First-principles data

Within r2SCAN on HSE06 geometries, Hf on Si's site next to interstitial Cu in α-quartz SiO2 (space group P3221) (charge +2, spin 1/2, about C1 symmetry) is found to have a net spin on all the Cu atoms of 0.69 electrons, a net spin on all the Hf atoms of 0.00 electrons, a net spin on all the O atoms of 0.31 electrons and a net spin on all the Si atoms of 0.00 electrons.